Calculated properties

- In3GaAl2P6 (space group No. 25): mBEEF calculated smallest direct gap 2.031 eV